DFT results

| compound | space group | functional | result |
|---|---|---|---|
| tetragonal Fr2MoOF5 | I4mm | r²SCAN+U | cell volume per atom 22.6 Å³/atom |
| HfSnSb | P4/nmm | r2SCAN meta-GGA | elastic shear modulus 54.6 GPa; elastic modulus (E) 138 GPa; Poisson's ratio 0.26; mass density 9.84 g/cc; bulk modulus (K) 96.5 GPa; universal anisotropic index 0.71 |
| Y3Au2Zn3 | Cmcm | r2SCAN meta-GGA | Bader volume averaged over Y sites 16.9 Å³; Bader volume averaged over Au sites 28.6 Å³; Bader volume averaged over Zn sites 20.9 Å³ |
| tetragonal SrRh2As2 | P4/nmm | r2SCAN meta-GGA | reflectance at a wavelength of 450 nm 42 %; reflectance at a wavelength of 550 nm 47 %; reflectance at a wavelength of 633 nm 51 %; reflectance at a wavelength of 650 nm 53 % |
| monoclinic Ni2Ir | C2/m | r2SCAN meta-GGA | calculated band gap with SOC 0.00 eV |
| monoclinic C6H4Ag2N4 | P2_1/c | r²SCAN+rVV10 | H 1s PDOS per atom integrated over occupied states 0.7; occupied H 1s band center relative to the valence band maximum -7.17 eV |
| tetragonal Ra2NiF6 | I4/mmm | r²SCAN+U | net magnetization 0.00 μ_B/atom |
| rhombohedral MnIn2SnI6 | R3 | r²SCAN+U+rVV10 | magnitude of the spin contribution to the manganese magnetic moment in the presence of SOC 4.59 μB |
| orthorhombic BaLaGa3O7 | Cmm2 | r2SCAN meta-GGA | average Bader charge of Ba 1.63 e; average Bader charge of La 2.23 e; average Bader charge of Ga 1.89 e; average Bader charge of O -1.36 e |
| monoclinic CrRhPt | C2/m | r2SCAN meta-GGA | largest sphere-integrated spin magnetic moment 2.60 μB |
| triclinic C10H13BiCl2O2 | P-1 | r²SCAN+rVV10 | ΔE_hull 192 meV per atom; E_coh 4.49 eV/atom; mass density 2.45 g/cc; formation energy with SOC -0.253 eV/atom |
| monoclinic MnPdTe4 | P2/m | r²SCAN+rVV10 | magnitude of the spin contribution to the manganese magnetic moment in the presence of SOC 3.73 μB; total spin magnetic moment with spin-orbit coupling 3.35 μB per formula unit |